HSE06 ΔSCF on r2SCAN+rVV10 geometries predicts that a C atom (bonded to 2 N and C; one of 2 alike) of intact adsorbed bis(N,N'-diisopropylacetamidinato)magnesium on OH-terminated α-cristobalite SiO2(101) bearing 4.9 single Si–OH groups per square nanometer (adsorbate coverage of 0.61 per nm²) (remark: not checked against measurements; at best metastable, as a reacted form is lower) has a core-level C 1s binding-energy shift (relative to C bonded to 2 N and C in gaseous Mg(iPr-amd)2) of 0.20 eV.

HSE06 ΔSCF on r2SCAN+rVV10 geometries predicts that a C atom (bonded to 3 H and Si; C-Si 1.85 Å) of intact adsorbed SiMe2Cl2 on monoclinic HfO2(-111) hydroxylated to 2.3 bridged and 2.3 terminal OH groups/nm² (adsorbate coverage of 0.76 per nm²) (remark: not checked against measurements; partly dissociated, with a bond stretched by over 18%; at best metastable, as a reacted form is lower) has a core-level C 1s binding-energy shift (relative to C bonded to 3 H and Si in gaseous SiMe2Cl2) of -1.21 eV.

r2SCAN ΔSCF on r2SCAN+rVV10 geometries gives a C atom (bonded to 3 H and C) of intact adsorbed EtOH on bare α-Al2O3(1-102) (coverage 0.82 per nm²) (remark: not checked against measurements) a core-level shift of C 1s with respect to the C bonded to 3 H and C in gaseous ethanol of -0.17 eV, an initial-state part of the C 1s shift (relative to C bonded to 3 H and C in gaseous EtOH) of 1.10 eV and a final-state (screening) part of the C 1s shift (relative to C bonded to 3 H and C in gaseous EtOH) of -1.27 eV.

HSE06 ΔSCF on r2SCAN+rVV10 geometries predicts that a C atom (in C2H6N; bonded to 3 H and N; one of 2 alike) of the adsorbed product of the step Hf(NMe2)4 → Hf(NMe2)3* + NMe2* on ZrO2(-111) (monoclinic, clean surface) (adsorbate coverage of 0.75 per nm²) (remark: not checked against measurements; the product may have lower forms) has a core-level C 1s binding-energy shift relative to C bonded to 3 H and N in gaseous Hf(NMe2)4, a mean over 8 such atoms of -1.17 eV.

PBEsol ΔSCF on r2SCAN+rVV10 geometries predicts that a C atom (bonded to H, 2 C and Hf; one of 5 alike) of intact adsorbed HfCp2Cl2 on bare Ru(0001) (coverage 0.99 per nm²) (remark: not checked against measurements; partly dissociated, with a bond stretched by over 18%) has a core-level C 1s binding-energy shift (relative to C bonded to H, 2 C and Hf in gaseous HfCp2Cl2, after adding the adsorbate-free surface's work function) of -0.99 eV.